Calculated properties

r2SCAN+D3(BJ) run on HfMoTa₂O₈ (space group P2/m, monoclinic), superlattice period 2 + 2 finished: mean Hf–neighbor distance (6 nearest neighbors) = 2.084 Å, mean Mo–neighbor distance (6 nearest neighbors) = 2.119 Å
PBEsol run on Cr₂HfZrTa₂C₆ (space group Pmn2₁, orthorhombic), superlattice period 2 + 2 (remark: not the ground state) finished: mean Hf–neighbor distance (6 nearest neighbors) = 2.237 Å
HSE06 run on Ge₂HfZrO₆ (space group Pc, monoclinic), superlattice period 2 + 2 finished: mean Hf–neighbor distance (6 nearest neighbors) = 2.097 Å, mean Zr–neighbor distance (6 nearest neighbors) = 2.118 Å